{"formula": "the reaction Me-amd* + O* → CH3NC(CH3)NCH2* + OH* on Ru(10-15)", "case": "Me-amd: N,N'-dimethylacetamidinate", "xc": "rev-vdW-DF2", "remark": "this method missed its lab check", "activation barrier from the separately adsorbed reactants [eV]": 1.62}
{"formula": "MoF₆* + H* → MoF₅* + HF* on Mo(110) predosed to 5.3 H per nm²", "case": "periodic surface cell of 1.12 square nanometres", "xc": "optB88-vdW//rev-vdW-DF2", "remark": "the same calculation in rev-vdW-DF2 missed its lab check on clean surfaces' barriers; only an estimate, as no saddle converged; further bonds break past the saddle", "activation barrier from the separately adsorbed reactants [eV]": 0.97}
{"formula": "Me-amd* + H₂O₂* → HMe-amd* + OOH* on the Ir(111) surface", "case": "HMe-amd: N,N'-dimethylacetamidine, Me-amd: N,N'-dimethylacetamidinate", "xc": "rev-vdW-DF2", "remark": "this method missed its lab check; the top lies below the separated reactants or products", "activation barrier from the separately adsorbed reactants [eV]": 0.05}
{"formula": "the reaction SiF* + H* → HF* + Si* on Rh(111)", "xc": "r2SCAN+rVV10//rev-vdW-DF2", "remark": "the same calculation in rev-vdW-DF2 missed its lab check; the slab's lower magnetic state isn't used", "activation barrier from the separately adsorbed reactants [eV]": 2.55}